Calculated properties

orthorhombic zirconium rhodium arsenide (ZrRhAs) (Pnma, orthorhombic), (010) facet, 3.9 Å thick layer | DFT-r2SCAN | γ_surf: 1.79 J m-2
orthorhombic W2Pt3Pd intermetallic (Pmm2, orthorhombic), (110) facet, 6.8 Å thick layer | EAM (force field) | γ_surf: 1.97 J m-2
monoclinic Bi4S5Se(010) (C2/m, monoclinic), 4.0 Å thick layer | DFT-PBEsol | γ_surf: 0.25 J m-2
orthorhombic Sr2CaIr intermetallic (Pnma, orthorhombic), (010) facet, 14.5 Å thick layer | DFT-r2SCAN | γ_surf: 0.43 J m-2
MgZnO2 (Pmc21), (010) surface, 11.2 Å film | rigid-ion Morse (force field) | γ_surf: 1.22 J m-2
Mg8ScPt6 (R-3), (0001) surface, 10.8 Å film | r2SCAN+SOC (remark: doubtful: it includes the strain energy of another functional's geometry) | γ_surf: 0.99 J m-2
tetragonal VWFe2 intermetallic (P4/mmm, tetragonal), (110) facet, 7.8 Å thick layer | PET-OMat-S (machine-learned potential) | γ_surf: 2.80 J m-2
rhombohedral palladium gold bismuth antimonide (Pd3AuBi6Sb2) (R-3, rhombohedral), (0001) facet, 4.0 Å thick layer | DFT-PBEsol (remark: doubtful: the cells may differ in a second way, such as a distortion that only some of them made, so their differences needn't come from the stated change) | γ_surf: 0.39 J m-2
tetragonal MgPt2Al intermetallic (I4/mmm, tetragonal), (100) facet, 10.2 Å thick layer | DFT (LDA) (remark: doubtful: it includes the strain energy of another functional's geometry) | γ_surf: 1.72 J m-2
Ta (P63/mmc), (0001) surface, 9.3 Å film | PET-OMat-S (machine-learned potential) | γ_surf: 2.97 J m-2; vs lab value: Ta (bcc, Im-3m): mean surface energy = 2.9 J/m² (value for 0 K)
hexagonal manganese platinum germanide (MnPtGe) (P-6m2, hexagonal), (11-20) facet, 10.6 Å thick layer | MACE-MPA-0 (machine-learned potential) | γ_surf: 1.26 J m-2
Sc4IrCu2Al (R-3m), (10-10) surface, 5.3 Å film | DFT-r2SCAN | γ_surf: 1.64 J m-2
Pt5Al (P-62m), (10-10) surface, 16.6 Å film | PET-OMat-S (machine-learned potential) | γ_surf: 1.65 J m-2
orthorhombic tungsten molybdenum germanide (WMo2Ge6) (Fmmm, orthorhombic), (010) facet, 8.2 Å thick layer | DFT-PBEsol | γ_surf: 1.74 J m-2
Ag4Al3 (C2/m), (110) surface, 8.3 Å film | HSE12s (remark: doubtful: it includes the strain energy of another functional's geometry) | γ_surf: 0.93 J m-2
monoclinic TaW4Mo intermetallic (P2_1/m, monoclinic), (001) facet, 15.5 Å thick layer | DFT (LDA) (remark: doubtful: it includes the strain energy of another functional's geometry) | γ_surf: 3.58 J m-2
Ta4CN (C2/m), (010) surface, 6.2 Å film | DFT-PBEsol | γ_surf: 3.53 J m-2
tetragonal Sc5ZrIn4 intermetallic (P4/mmm, tetragonal), (110) facet, 9.3 Å thick layer | DFT-HSE06 (remark: doubtful: it includes the strain energy of another functional's geometry) | γ_surf: 1.09 J m-2
orthorhombic Sc2Pt2Ga intermetallic (Immm, orthorhombic), (100) facet, 4.2 Å thick layer | DFT-r2SCAN | γ_surf: 1.58 J m-2
Pb3Sn3S2Se4 (P-3m1), (10-10) surface, 7.3 Å film | PET-OMAD-S (machine-learned potential) | γ_surf: 0.37 J m-2
tetragonal TaW2Mo intermetallic (P4mm, tetragonal), (110) facet, 4.5 Å thick layer | DFT-PBEsol | γ_surf: 3.28 J m-2
monoclinic CSi7(100) (C2/m, monoclinic), 11.2 Å thick layer | PET-OMat-S (machine-learned potential) | γ_surf: -0.45 J m-2
orthorhombic TiIn2 intermetallic (Cmmm, orthorhombic), (100) facet, 8.5 Å thick layer | HSEsol+SOC (remark: doubtful: it includes the strain energy of another functional's geometry) | γ_surf: 1.18 J m-2
CsMoTeO6 (P312), (11-20) surface, 10.7 Å film | DFT-HSE06 (remark: doubtful: it includes the strain energy of another functional's geometry) | γ_surf: -0.28 J m-2